DFT results

Compound	Symmetry	Case	Method	Formation energy [eV per atom]
Ba1 Pt1 Sb1	P2₁3, no. 198	-	DFT-r2SCAN	-1.06
molybdenum sulfoselenide (MoSeS)	P3m1, no. 156	-	r2SCAN+rVV10	-0.86
Ga1 Na1 Sb2	P2₁/c, no. 14	-	r2SCAN+rVV10	-0.28
Ga4Te3S	R3m	-	optB86b-vdW	-0.39
Mg15TeSe2S12	Imm2	-	DFT-r2SCAN	-1.57
Si1 Tc3	P4₂/n, no. 86	-	DFT-PBEsol	-0.29
Au2 C2 W3	P6₃/mmc, no. 194	-	DFT-r2SCAN	0.01
C1 Y3	C2/m, no. 12	-	r2SCAN+D4	-0.27
niobium(IV) telluride (NbTe₂)	P6₃/mmc, no. 194	-	r2SCAN+rVV10	-0.54
H4 K1 N6 Na1 O18	P1, no. 1	treated as non-magnetic	r2SCAN+rVV10	-0.68
Hf12CdPbGe4C6	P-6	-	DFT-r2SCAN	-0.82
Ba2EuReO6	Fm-3m	-	DFT-r2SCAN	-2.76
SrLaWReN6	R3	-	DFT-r2SCAN	-0.87
sodium metathioborate (NaBS₂)	I4̄2d, no. 122	-	DFT-r2SCAN	-0.84
Cu1 O5 Ta1 Ti1	Pnma, no. 62	-	DFT-r2SCAN	-2.62
Hf3 Sc2	Cmcm, no. 63	-	DFT-PBEsol	-0.01
Be1 Ga2 N4 Si1	I4̄, no. 82	-	DFT-r2SCAN	-1.00
Ca4 Sb3 Y1	P3̄1m, no. 162	-	DFT-r2SCAN	-1.11
Cd2 Se1 Te1	I4̄2d, no. 122	-	r2SCAN+rVV10	-0.62
Mg2GaSbN4	P2/c	-	r2SCAN+rVV10	-0.50
Bi2CuSbO4(TeO3)2	P-1	-	DFT-r2SCAN	-1.16
titanium nickel stannide (TiNiSn)	F4̄3m, no. 216	-	LAK	-0.42
Ge2 Hf13 N12	R3̄m, no. 166	-	DFT-r2SCAN	-1.71
Cu5 Ge1 Ni1 Sn1	Pm, no. 6	-	DFT-HSE06	-0.06
Cd1 F4 Sn1	Pnna, no. 52	-	DFT-PBEsol	-2.18
Ca2 Mg2 O12 Si3 Zr1	I4₁/acd, no. 142	-	DFT-r2SCAN	-3.26
Cs6Tl2YTe4F23	C2/m	-	r2SCAN+rVV10	-2.68
N6 Nb3 Zr2	P6₃/mcm, no. 193	-	DFT-r2SCAN	-1.57
Ba4 Ge1 P4	P4̄3n, no. 218	-	r2SCAN+rVV10	-1.15
Zr2GeO6	C2/c	-	DFT-r2SCAN	-3.08
Cu6 Si1	R3̄m, no. 166	-	DFT-r2SCAN	-0.01
B10 Bi5 O24 Tl1	Pm, no. 6	-	HSE06+D3	-2.02